Simulation summary

Ti3V3MoCo (R-3)
functional: DFT (r2SCAN)
mass per unit volume: 6.538 g/cm^3
mean nearest-neighbour (NN) spacing: 2.423 angstrom
a-axis length: 6.784 angstrom
c-axis lattice parameter: 17.25 angstrom
average nearest-neighbor distance at the 12-coordinate Co site: 2.697 angstrom

SnGe5N8 (F-43m)
functional: hybrid DFT (HSE06)
mass per unit volume: 6.797 g/cm^3
mean nearest-neighbour (NN) spacing: 1.955 angstrom
a-axis length: 8.341 angstrom
average Ge-site bond length (first coordination sphere): 1.986 angstrom

PtPd6Cd (P4/mmm, No. 123)
functional: DFT (r2SCAN)
mass per unit volume: 12.68 g/cm^3
mean nearest-neighbour (NN) spacing: 2.779 angstrom
a-axis length: 3.930 angstrom
c-axis lattice parameter: 8.023 angstrom
average nearest-neighbor distance at the 12-coordinate Cd site: 2.816 angstrom

CaCdPH (P63mc)
functional: DFT (r2SCAN)
mass per unit volume: 4.011 g/cm^3
mean nearest-neighbour (NN) spacing: 2.202 angstrom
a-axis length: 4.244 angstrom
c-axis lattice parameter: 9.794 angstrom
average Cd-site bond length (first coordination sphere): 1.859 angstrom

ordered ZnS0.5Se0.5 (Cmc2_1, No. 36)
functional: DFT (r2SCAN)
mass per unit volume: 4.753 g/cm^3
mean nearest-neighbour (NN) spacing: 2.365 angstrom

Zr3Pd2Si3 (Cmcm, No. 63)
functional: DFT (r2SCAN)
mass per unit volume: 7.020 g/cm^3
mean nearest-neighbour (NN) spacing: 2.543 angstrom
a-axis length: 3.930 angstrom
b-axis length: 10.44 angstrom
c-axis lattice parameter: 13.17 angstrom
average nearest-neighbor distance at the 4-coordinate Pd site: 2.459 angstrom

SrCaCo4As4 (I422)
functional: DFT (r2SCAN)
mass per unit volume: 6.683 g/cm^3
mean nearest-neighbour (NN) spacing: 2.355 angstrom
a-axis length: 7.605 angstrom
c-axis lattice parameter: 5.699 angstrom
average nearest-neighbor distance at the 3-coordinate As site: 2.248 angstrom

HfTaNb2W4 (C2/m, No. 12)
functional: DFT (r2SCAN)
mass per unit volume: 15.51 g/cm^3
mean nearest-neighbour (NN) spacing: 2.779 angstrom
a-axis length: 5.620 angstrom
b-axis length: 9.124 angstrom
c-axis lattice parameter: 5.690 angstrom
β (conventional cell): 110.0 °

MgHg2S3 (Cm, No. 8), Imm2 atomic arrangement
functional: hybrid DFT (HSE06)
mass per unit volume: 5.814 g/cm^3
mean nearest-neighbour (NN) spacing: 2.489 angstrom

RbLaV2O6 (Fm-3m, No. 225)
functional: DFT (r2SCAN)
mass per unit volume: 6.109 g/cm^3
mean nearest-neighbour (NN) spacing: 2.088 angstrom
a-axis length: 7.714 angstrom
average nearest-neighbor distance at the 12-coordinate La site: 2.727 angstrom

CIP (Pmmn, No. 59)
functional: HSE06+D3
mass per unit volume: 2.550 g/cm^3
mean nearest-neighbour (NN) spacing: 1.683 angstrom
a-axis length: 4.575 angstrom
b-axis length: 6.661 angstrom
c-axis lattice parameter: 7.259 angstrom
average P-site bond length (first coordination sphere): 1.537 angstrom

AgRh7 (R-3m, No. 166)
functional: DFT (r2SCAN)
mass per unit volume: 12.13 g/cm^3
mean nearest-neighbour (NN) spacing: 2.677 angstrom
a-axis length: 2.708 angstrom
c-axis lattice parameter: 53.55 angstrom
average nearest-neighbor distance at the 12-coordinate Rh site: 2.707 angstrom